Calculated properties

## Hf3ZrO8 (I-42m), neutral Hf-on-Zr antisite, 48-atom cell, from the pure elements
MACE-MPA-0+D3(BJ) (machine-learned potential) results
formation energy E_f: -0.63 eV

## spinel CdIn2O4 (Fd-3m), neutral O vacancy, 28-atom cell, from the pure elements
PBE+D3(BJ) results
remark: doubtful: it includes the strain energy of another functional's geometry
formation energy E_f: 3.72 eV

## NbN (Amm2), neutral nitrogen vacancy, 32-atom supercell at -0.75% equibiaxial strain parallel to (112̄0), Nb-rich growth conditions
SevenNet-l3i5 (machine-learned potential) results
formation energy E_f: 1.27 eV

## AlPS₄ (I4̄), neutral sulfur vacancy, pure-element reservoirs, 30-atom supercell
PET-OMat-S (machine-learned potential) results
formation energy E_f: 1.63 eV

## InGaAl₂N₄ (Cm), neutral antisite aluminum on the gallium sublattice, pure-element reservoirs, 32-atom supercell
PBEsol results
formation energy E_f: -1.79 eV

## tetragonal CsHF2 (I4/mcm), neutral H vacancy, 32-atom cell, from the pure elements
PBEsol results
remark: doubtful: it includes the strain energy of another functional's geometry
formation energy E_f: 3.98 eV

## Cd₅SeTe₄ (Cm), neutral cadmium vacancy (site 3 of 5), pure-element reservoirs, 30-atom supercell
PET-MAD-S 1.6 (machine-learned potential) results
formation energy E_f: 2.96 eV

## RbInS2 (I4/mcm), neutral In interstitial, 32-atom cell, from the pure elements
PET-OMat-S (machine-learned potential) results
formation energy E_f: 2.40 eV

## HfZr₄N₅ (C2/m), neutral zirconium vacancy (site 1 of 2), pure-element reservoirs, 30-atom supercell
PBE results
formation energy E_f: 2.39 eV

## KBiS2 (R-3m), neutral Bi-on-S antisite, 28-atom cell, from the pure elements
r2SCAN results
formation energy E_f: 3.10 eV

## Ti₃MoN₂ (Imm2), neutral interstitial boron atom, 30-atom supercell at -3% (001) epitaxial strain ({001} in tetragonal indexing), pure-element chemical potentials
PET-MAD-S 1.6 (machine-learned potential) results
formation energy E_f: -0.44 eV

## Ti₆AlSiC₄ (P6̄m2), neutral aluminum vacancy, pure-element reservoirs, 48-atom supercell
SevenNet-l3i5 (machine-learned potential) results
formation energy E_f: 2.48 eV

## RbNaH₂O₂ (Pm), neutral oxygen vacancy (5-fold site), +1% biaxial epitaxial strain on (001) (ordered-phase indexing), 36-atom simulation cell, elemental phases as reference
r2SCAN results
remark: doubtful: it includes the strain energy of another functional's geometry
formation energy E_f: 3.70 eV

## HfTiO₄ (P2₁), neutral hafnium vacancy, pure-element reservoirs, 24-atom supercell
MACE-MPA-0 (machine-learned potential) results
formation energy E_f: 14.86 eV

## Al5P2As3 (R3m), neutral P vacancy (site 1 of 2), 40-atom cell, from the pure elements
PBE results
formation energy E_f: 3.95 eV

## zinc-blende GaN (F-43m), neutral Ga vacancy, 32-atom cell, N-rich
PBE+D3(BJ) results
remark: doubtful: it includes the strain energy of another functional's geometry
formation energy E_f: 6.69 eV

## HfTa₃WC₅ (Cm), neutral carbon vacancy (site 4 of 5), pure-element reservoirs, 30-atom supercell
SevenNet-0 (machine-learned potential) results
formation energy E_f: -0.32 eV

## VO₂ (Pnma), neutral interstitial fluorine atom, V-rich environment, 24 atoms per supercell
MS2 results
remark: doubtful: it includes the strain energy of another functional's geometry
formation energy E_f: -2.69 eV

## WMoSi₄ (P4/mmm), neutral molybdenum vacancy, pure-element reservoirs, 24-atom supercell
r2SCAN results
remark: doubtful: it includes the strain energy of another functional's geometry
formation energy E_f: 4.38 eV

## 1T-LiTiS₂, neutral native lithium interstitial, pure-element reservoirs, 36-atom supercell
PBEsol results
formation energy E_f: -0.09 eV

## HfZrS₄, neutral antisite hafnium on the zirconium sublattice in a sheet, pure-element reservoirs, 36-atom supercell
PBEsol results
formation energy E_f: -0.09 eV

## Mo₃RuNi₂Si₃ (P3m1), neutral antisite ruthenium on the nickel sublattice (next to 5 Mo and 3 Si), pure-element reservoirs, 36-atom supercell
PBE results
formation energy E_f: 0.29 eV

## Ge7Si3 (Cm), neutral Si vacancy (site 3 of 3), 30-atom cell, Si-rich
LDA results
remark: doubtful: it includes the strain energy of another functional's geometry
formation energy E_f: 2.66 eV

## NbAl₁₂ (Im3̄), neutral native aluminum interstitial, Al-rich environment, 26 atoms per supercell
PBEsol results
remark: doubtful
formation energy E_f: 1.48 eV